First-principles data

r2SCAN predicts that Sr3WO6 (C2/m) (+2% biaxial strain in the (010) plane, other dimensions held) has an electron effective mass of 1.01 electron masses.
PBEsol gives Sr2SnS3 (C2/m, monoclinic) (remark: doubtful) an electron effective mass of 0.45 electron masses.
HSE06 gives CdHgS2 (Pna2_1, orthorhombic) an electron effective mass of 0.12 electron masses.
LAK gives Mg4Zn3O7 (R-3m) (at 4 GPa) an electron effective mass of 0.38 electron masses.
HISS gives CdHg3S4 (P-43m) an electron effective mass of 0.11 electron masses.
PBEsol gives HgGaF5 (Immm, orthorhombic) an electron effective mass of 0.38 electron masses.
TASK gives RbLiCuAs (P2_1/m, monoclinic) an electron effective mass of 0.35 electron masses.
mBJ gives AlSr2NbO6 (P4/mmm, tetragonal) an electron effective mass of 0.52 electron masses.
r2SCAN+rVV10 predicts that RbYIn2Br6 (R3, rhombohedral) (remark: doubtful) has an electron effective mass of 2.22 electron masses.
r2SCAN gives Al2PSb (I-42d, tetragonal) (-2.4% uniaxial strain along [100]) an electron effective mass of 0.34 electron masses.
OFR2 gives BaZrN2 (I-42d, tetragonal) (remark: doubtful) an electron effective mass of 0.88 electron masses.
PBEsol predicts that vacancy-ordered double perovskite Rb2PtCl6 (Fm-3m, cubic) (+1% biaxial strain in the (001) plane, other dimensions held) (remark: doubtful) has an electron effective mass of 0.72 electron masses.
HSE06 gives Al2SeS (P2/m, monoclinic) an electron effective mass of 0.92 electron masses.
AM05 gives cubic CaSiO3 perovskite (Pm-3m, cubic) (-1.5% biaxial strain in the (001) plane) an electron effective mass of 0.39 electron masses.
HSE06 gives Ta4Os2NiPdSn4 (I-4, tetragonal) an electron effective mass of 0.59 electron masses.
HSE06 gives CsRbPdGe2 (P-6m2, hexagonal) an electron effective mass of 0.36 electron masses.
PBEsol+U predicts that CdH12TeO9 (R3, rhombohedral) (at 3 GPa) (remark: doubtful: the result may owe much to the strain of another method's geometry) has an electron effective mass of 1.48 electron masses.
MS1 gives HfSn2GeO8 (Cmmm, orthorhombic) an electron effective mass of 0.28 electron masses.
r2SCAN gives LiAgB2S4 (I-4, tetragonal) (+2.25% shear strain between [110] and [001]) an electron effective mass of 0.44 electron masses.
HSE06+D3(BJ) gives C16H10ZnN4O2 (P-1, triclinic) (remark: doubtful: the cell isn't fully relaxed) an electron effective mass of 4.87 electron masses.
HISS gives Cd3Zn2STe4 (R3m, rhombohedral) an electron effective mass of 0.17 electron masses.
MGGAC predicts that C10H12N2O8Te2 (P-1) has an electron effective mass of 2.04 electron masses.
SG4 gives Ba3Nb2O8 (R-3m, rhombohedral) (on the lattice of Sr3Nb2O8) an electron effective mass of 0.71 electron masses.
r2SCAN gives MgSnS3 (C2/c, monoclinic) an electron effective mass of 0.27 electron masses.